| Compound | Case | Functional | Remark | Electric quadrupole interaction constant C_Q(⁶⁷Zn) [MHz] |
|---|---|---|---|---|
| low-density amorphous InGaZnO4 (4.75 g/cm³) | Zn atom (bonded to 4 O at 1.88 to 2.06 Å), defect-free, melt-quenched sample 8 | r²SCAN with semicore states | such values missed their lab check; a learned potential made the glass | 30.1 |